Calculated properties

1. one Ti atom on free-standing monolayer 1H-MoS₂ with one S vacancy in the top face, under 4% biaxial tensile strain, at the first-order saddle point of the penetration path: r²SCAN+rVV10 sheet deformation energy 4.80 eV